First-principles data

| Formula | Space group | Case | Theory | Calculated VBM–CBM gap [eV] |
|---|---|---|---|---|
| Ge5SiN8 | Pm, no. 6 | -1% biaxial strain in the (100) plane | HSEsol | 4.1 |